Calculated properties

Sr3LaPd4 (#123); DFT (r2SCAN); 4d-projected local density of states at the Fermi level per eV per strontium atom: 0.31; 5d-projected local density of states at the Fermi level per eV per lanthanum atom: 0.75; 4f-projected local density of states at the Fermi level per eV per lanthanum atom: 0.067; 4d-projected local density of states at the Fermi level per eV per palladium atom: 0.076
ZnMnF4 (P21/c); hybrid DFT (HSE06); largest magnitude of the magnetisation integrated over one Mn-centred atomic sphere: 4.26 μ_B
Ba3Pd3Zn (#63); DFT (r2SCAN); CIE L*: 73; a* value: 0.00; yellowness (b*): 3; metric chroma C*ab: 3
ordered K0.5NaLi0.5FeTiSi4O12 (#9); r2SCAN+U; Curie point: 0.67 K; magnetic transition temperature (MFA): 1.2 K; Curie–Weiss temperature: 1.1 K; bandwidth of spin-wave excitations: 0.28 meV; spin-wave stiffness: 0.61 meV Å²; exchange stiffness A: 0.00 pJ/m
BiAlRhO6 (#163); DFT (r2SCAN); size of the spin moment per rhodium atom with spin-orbit interaction included: 0.45 μ_B; total ms (with SOC): 0.99 μB per formula unit
Y3Cu2Zn4 (#12); DFT (r2SCAN); DOS(EF): 0.78 per eV per atom
Ac2NpN2Te2 (#12); r2SCAN+rVV10; electron band mass: 0.24 m0
Sr2Pd4CuGe3 (#115); DFT (r2SCAN); ħω_p: 4.63 eV; Fermi velocity vF (rms): 5.86 ×10⁵ m/s; ρλ: 13.8 ×10⁻¹⁶ Ω m²; minimum plasma frequency: 3.33 eV; largest principal plasma frequency: 5.16 eV; resistivity scaling figure of merit ρλ for the best axis: 11.1 ×10⁻¹⁶ Ω m²